{"compound": "Ru(0001) (clean surface)", "system": "surface Ru atom (bonded to 9 Ru, and to Ti of the adsorbate; level with the adsorbate-free surface's top heavy atom; one of 2 alike) beside the adsorbed product of the step Ti(NMe2)3* → Ti(NMe2)2* + NMe2* (earlier: Ti(NMe2)4 dissociates at its bond to NMe2), at a coverage of 0.99/nm²", "method": "r²SCAN+rVV10", "remark": "the product may have lower forms", "smallest bond length d(Ru–Ru) [Å]": 2.59, "longest Ru-Ru bond distance [Å]": 2.85, "surface–adsorbate Ru–Ti bond length [Å]": 2.51}
{"compound": "one K atom inserted into an a-C:H network containing 36% hydrogen", "system": "most stable site in each amorphous cell, cell-averaged", "method": "HSE06 on r²SCAN geometries", "remark": "not checked against measurements; the glass is a bond-switching model; charge or spin leaves the guest in some cells", "transition level ε(0/1+) measured from the VBM [eV]": 2.20}
{"compound": "bare non-crystalline InGaZnO4", "system": "surface Zn atom (bonded to 3 O, and to F of the adsorbate; 1.6 Å below the adsorbate-free surface's top heavy atom) beside reacted NF3 (split into NO (with O from the slab, on O), F (on In and Zn) and 2 × F (on Ga)), at a coverage of 0.86/nm²", "method": "PBEsol ΔSCF on r²SCAN+rVV10 geometries", "remark": "its lab check passed, but had no case like this; one small patch, and a learned potential made the glass; other products may be lower", "Zn 2p3/2 binding energy shift relative to the substrate peak [eV]": 0.88}
{"compound": "amorphous SiO2 with 4.1 OH per nm², carrying the product of O-H* + Mo(NMe2)4 → O-Mo(NMe2)3* + HNMe2", "system": "reaction Mo(NMe2)3* + H2 → MoH(NMe2)2* + HNMe2, 1.45 nm² cell, gas at 10 Pa", "method": "transition-state theory on ωB97M-V//r²SCAN+rVV10", "remark": "not checked against measurements; a structure isn't fully relaxed; one patch of a glass that a learned potential made; the slab has a lower form", "log kb (base 10, backward reaction, s⁻¹) at 250 °C": 5.9, "Arrhenius desorption energy E_des of the gaseous product, T = 250 °C [eV]": 0.65, "decadic logarithm of the rate constant for release of the gaseous product from the surface in s⁻¹ at 250 °C": 11.6, "log10 of the reaction probability at 250 °C": -11.8}
{"compound": "amorphous In-Ga-Zn oxide (In:Ga:Zn = 5:1:3)", "system": "In atom (bonded to 5 O at 2.05 to 2.46 Å), defect-free, quenched sample 3", "method": "DFT (r2SCAN)", "remark": "such values missed their lab check, which had only other elements; a learned potential made the glass", "¹¹⁵In nuclear quadrupole coupling constant (C_Q) [MHz]": 223, "asymmetry ηQ of the quadrupole coupling tensor": 0.81}
{"compound": "gaseous YCl3(PH3)", "system": "name: trichloro(phosphine)yttrium", "method": "ωB97X-D3(BJ)", "zero-point vibrational energy (ZPVE) [eV]": 0.823, "min. harmonic vib. freq. [cm^-1]": 34, "max. harmonic vib. freq. [cm^-1]": 2536}
{"compound": "a-SiOC (9 at.% C, H-free, Si42C10O64 supercell)", "system": "reaction Si-O + H2O → Si-OH + H-O of one molecule with one Si-O bond, in the product formed at one typical bond 1.63 Å long, which had 3 O and 1 C around the attacked silicon and 2 Si around the outgoing oxygen at 139° to the bond", "method": "r²SCAN+rVV10", "remark": "the glass is a bond-switching model; other bonds change too", "Bader atomic charge Q of the attacked silicon centre [e]": 3.06, "Bader effective charge of the departing O atom [e]": -1.47, "Bader charge on the O atom of the molecule [e]": -1.56, "AIM charge on the hydrogen atom being transferred [e]": 0.65}
{"compound": "H-covered 4H-SiC(000-1) with bilayer steps, apart from the reacting sites", "system": "reaction SiH2(g) + CH3* → CH2(SiH3)* (insertion in a surface bond) at a surface Si atom at a step's edge, H adsorbed on a neighbouring Si atom, 2.62 nm² slab cell", "method": "rev-vdW-DF2//r²SCAN+rVV10", "remark": "not checked against measurements; a structure isn't fully relaxed", "adsorption energy before reaction (negative if bound) [eV]": -0.50, "ΔE_rxn from the separated reactants to the product [eV]": -2.38}
{"compound": "otherwise H-covered Si(001)-2×1", "system": "band of the symmetric C-H stretch of CH3 bonded to Si (one mode per cell) at the reacting site after the step SiH3CH3(g) → SiH2CH3* + H* (at the two atoms of one dimer (bare Ge and bare Ge)), 2.4 nm² cell", "method": "rev-vdW-DF2", "remark": "not checked against measurements; the product may have lower forms", "surface-normal component of the infrared intensity per cell [km/mol]": 0.4}
{"compound": "polar orthorhombic (Pca21) ZrO2 with Y on 6.25% of the cation sites and Nb on 6.25% of the cation sites", "system": "(001) layer biaxially strained by +2%, one Zr28Y2Nb2O64 quasirandom cell, no configurational averaging", "method": "r²SCAN+rVV10", "mean BEC of Y [e]": 4.03, "mean BEC of Zr [e]": 5.38, "mean BEC of Nb [e]": 6.22, "mean BEC of O [e]": -2.68}
{"compound": "wurtzite GaN alloyed with Gd at 8.33% of the cation sites", "system": "fully relaxed, single Ga44Gd4N48 SQS, single domain", "method": "r²SCAN+rVV10", "remark": "not checked against measurements", "piezoelectric stress constant e33 [C m⁻²]": 1.04, "piezoelectric stress constant e31 [C m⁻²]": -0.50, "piezoelectric stress constant e15 [C m⁻²]": -0.32, "piezoelectric modulus e31,f of a laterally clamped film [C m⁻²]": -0.83}
{"compound": "antipolar orthorhombic HfO2 (space group Pbca) with substitutional molybdenum at 12.5% of cation sites and charge-compensating vacancies at 6.25% of cation sites", "system": "σ = 0, single SQS configuration, Hf26Mo4O64", "method": "r²SCAN+rVV10", "remark": "not checked against measurements", "shortest pseudocubic lattice parameter [Å]": 4.946, "intermediate pseudocubic lattice constant [Å]": 5.039, "largest pseudocubic lattice parameter [Å]": 5.203}
{"compound": "pair of neutral Sc and Tl atoms in vacuum", "system": "lowest state found, referenced to the free atoms", "method": "scalar-relativistic r²SCAN", "remark": "not checked against measurements", "E_int at R = 0.3 Å [eV]": 9612.2, "E_int at R = 0.35 Å [eV]": 6454.2, "E_int at R = 0.4 Å [eV]": 4440.0, "E_int at R = 0.45 Å [eV]": 3139.1, "E_int at R = 0.5 Å [eV]": 2286.0, "E_int at R = 0.6 Å [eV]": 1289.9}
{"compound": "pair of neutral Na and Ti atoms in vacuum", "system": "lowest state found, referenced to the free atoms", "method": "scalar-relativistic Hartree-Fock", "remark": "not checked against measurements", "E_int at R = 0.9 Å [eV]": 89.79, "E_int at R = 1 Å [eV]": 62.62, "E_int at R = 1.1 Å [eV]": 42.70, "E_int at R = 1.2 Å [eV]": 28.91, "E_int at R = 1.3 Å [eV]": 19.48, "E_int at R = 1.4 Å [eV]": 13.39}
{"compound": "reaction 1/2 [IrCl3]2(g) + 5/4 SiH3Cl(g) → IrSi(s) + 1/4 SiHCl3(g) + 7/2 HCl(g)", "method": "optB88-vdW//rev-vdW-DF2", "remark": "this method missed its lab check, putting depositions too far uphill", "electronic reaction energy ΔEr [eV]": -2.73, "Gibbs reaction energy at 200 °C, all gases at 1 bar each [eV]": -3.93, "Gibbs reaction energy at 300 °C, all gases at 1 bar each [eV]": -4.16, "Gibbs reaction energy at 400 °C, all gases at 1 bar each [eV]": -4.40}
{"compound": "[YF6]³⁻(aq)", "system": "octahedral coordination, spin singlet", "method": "B3LYP-D4/C-PCM with no outer waters", "harmonic frequency of the highest-energy normal mode [cm^-1]": 412}
{"compound": "cyclo[CH2CH2CH2CH2CH2] adsorbed on W(110)", "method": "optB88-vdW//rev-vdW-DF2", "remark": "the same calculation in rev-vdW-DF2 missed its lab check on binding energies", "harmonic free energy of adsorption at 10 Pa and 200 °C [eV]": 0.50, "harmonic free energy of adsorption at 10 Pa and 300 °C [eV]": 0.74, "harmonic free energy of adsorption at 10 Pa and 400 °C [eV]": 0.97}
{"compound": "a-Si3N4 with 4.3 NH2/nm² and 4.3 NH/nm²", "system": "reaction [C2H2N3]* + HfCp(NMe2)3 → NMe2* + [C2H2N3]Hf(C5H5)(NMe2)2 (HfCp(NMe2)3 = (cyclopentadienyl)tris(dimethylamido)hafnium) at a full inhibitor layer of 1,2,4-triazole (bound by triazole + NH2* → C2H2N3* + NH3; 3.4 per nm²), in-plane cell area 1.16 nm², pressure of the gas 10 Pa", "method": "transition-state theory on optB88-vdW//r²SCAN+rVV10", "remark": "not checked against measurements; from a constrained structure, not a true saddle; its edge-sharing tetrahedra may be unusually reactive; one patch of a glass that a learned potential made; the separated products may be too high; the slab has a lower form; with estimated vibrations", "log10 of the site-normalised net rate (s⁻¹) at 150 °C, parallel reactions not considered": -6.5, "log10 of the site-normalised net rate (s⁻¹) at 250 °C, parallel reactions not considered": -6.0, "log10 of the site-normalised net rate (s⁻¹) at 350 °C, parallel reactions not considered": -5.6}
{"compound": "gas-phase reaction BiH2(NEtMe) → BiH3 + MeN=CHMe", "method": "CCSD(T)//PBE0-D3(BJ)", "remark": "not checked against measurements", "reaction enthalpy at 298 K [kJ/mol]": 47.7}
{"compound": "a-MoO3 with 4.1 OH/nm² (Mo native oxide model)", "system": "RuO4 adsorbed, 1.46 nm² supercell", "method": "optB88-vdW//r²SCAN+rVV10", "remark": "not checked against measurements; one patch of a glass that a learned potential made", "E_ads of the molecule (negative = bound) [eV]": -0.54}
{"compound": "an O vacancy in a stack of amorphous HfO2 between TiN(111) electrodes with 5.2 more O per nm²", "system": "7.3 Å from the electrode's outer plane at interface 1, in the amorphous HfO2, at a site bonded to 3 Hf, 8.6×10¹³ per cm²", "method": "hybrid DFT (HSE06)", "remark": "one site in one model; another charge is nearly as low; includes a false magnetism of the electrode", "defect charge state q at the Fermi level of the electrode [e]": -1, "Bader electron transfer from the defect to the electrode": -0.47, "minimum Hf-Hf distance across the vacant site [Å]": 3.13}
{"compound": "gas-phase dissociative ionization e⁻ + GeMe2F2 → GeMe2F + F⁺ + 2 e⁻", "method": "r²SCAN-D4//ωB97X-D3(BJ)", "remark": "not checked against measurements", "thermodynamic energy threshold E_thr at 0 K [eV]": 23.17}
{"compound": "m-hafnium oxide", "system": "F_i-H_i complex, charge 0, C1 symmetry, local vibrational mode: the highest of 2, mainly a stretch of O-H", "method": "PBEsol at r²SCAN's lattice", "harmonic frequency [cm^-1]": 3358}
{"compound": "water-induced Si-C bond scission in the SiF3-CH(SiH3)2 cluster model of SiC or SiCO in aqueous solution", "system": "3 additional explicit water molecules, pure water, associative mechanism", "method": "ωB97M-V/C-PCM//B3LYP-D4", "remark": "this method missed its lab check; the change with temperature is unreliable", "decadic logarithm of the Eyring–Polanyi rate per bond in s⁻¹ at 80 °C in neat water": -11.3, "decadic logarithm of the Eyring–Polanyi rate per bond in s⁻¹ at 160 °C in neat water": -8.4}
{"compound": "sphalerite-structure GaN:Nd (4.17 at.% of cations)", "system": "σ = 0, single SQS configuration, Ga46Nd2N48", "method": "DFT (LDA)", "remark": "not checked against measurements", "unit-cell dimension a [Å]": 4.495}
{"compound": "the reaction Ta(N(CH3)2)2(NH3)* → Ta(HN(CH3)2)(N(CH3)2)(NH2)* on N-terminated ε-TaN(10-11)", "method": "optB88-vdW//rev-vdW-DF2", "remark": "this method puts whole depositions too far uphill", "reaction energy for separately adsorbed reactants and products [eV]": -0.11}
{"compound": "germanium (Ge)", "space_group": "#227", "system": "knocked-on germanium atom, 4 Ge nearest neighbours, 144-atom supercell at 0 K, initial velocity ~3° from [110] and 37° from the vector to one of those neighbours, aimed to miss the Ge atom 4.0 Å ahead by 0.2 Å", "method": "r²SCAN molecular dynamics", "maximum kinetic energy of any atom other than the PKA at a recoil energy of 20.6 eV [eV]": 3.8, "maximum kinetic energy of any atom other than the PKA at a recoil energy of 24.8 eV [eV]": 4.2, "maximum kinetic energy of any atom other than the PKA at a recoil energy of 29.7 eV [eV]": 4.6, "maximum kinetic energy of any atom other than the PKA at a recoil energy of 32.6 eV [eV]": 5.0, "maximum kinetic energy of any atom other than the PKA at a recoil energy of 35.7 eV [eV]": 6.2}
{"compound": "lone scandium adatom on suspended monolayer graphene with a subnanometre pore of one missing C6 ring, its 6 rim atoms replaced by oxygen", "method": "HSE06+rVV10 on r²SCAN+rVV10 geometries", "remark": "the same calculation in r2SCAN+rVV10 missed its lab check", "binding energy at the most stable site, relative to the free atom (positive = bound) [eV]": 1.61, "most favorable site energy, adatom on the perfect sheet as reference [eV]": -0.41}
{"compound": "reaction Rh(CH2CHCHCH2)(Cp)* + O* → Rh(cyclo[CCHCHCHCH])(CH2CHCHCH2)* + OH* on Rh(211)", "method": "r²SCAN+rVV10//rev-vdW-DF2", "remark": "the same calculation in rev-vdW-DF2 missed its lab check; DFT didn't follow the whole path; the slab's lower magnetic state isn't used", "transition-state energy relative to the separately adsorbed reactants [eV]": 1.67}
{"compound": "H-doped Σ5 (210)[001] symmetric tilt grain boundary in fcc Cu", "system": "at interstitial sites, 1.17 atoms nm⁻² of solute", "method": "r²SCAN + Landauer transport", "remark": "this method missed its lab check on pure metals' clean boundaries", "RA_doped − RA_clean [fΩ m²]": 0.023, "resistance-area product [fΩ m²]": 0.165, "electron reflection coefficient R (mean) [%]": 16.1, "area-normalized Landauer conductance [×10¹⁵ S/m²]": 0.9709}
{"compound": "clean (001)-oriented C54 TiSi2 surface", "system": "surface Ti atom (bonded to 8 Si, and to O of the adsorbate; level with the adsorbate-free surface's top heavy atom; one of 2 alike) beside intact adsorbed EtCOOH, at a coverage of 0.64/nm²", "method": "r²SCAN ΔSCF on r²SCAN+rVV10 geometries", "remark": "its lab check passed, but had no case like this; the thin slab distorts; the surface is metastable, as it has a lower form; its calibration, in a metal, may not carry over; a bond of the surface opens", "titanium 2p3/2 electron binding energy below the Fermi level after calibration against a single experimental peak [eV]": 453.91}
{"compound": "tungsten disilicide (WSi2)", "space_group": "#139", "system": "Co_i", "method": "RPBE on r²SCAN geometries", "remark": "not checked against measurements; may not be converged with the cell's size; the lone guest isn't fully relaxed", "dissolution energy of Co, referenced to bulk Co [eV]": 1.93}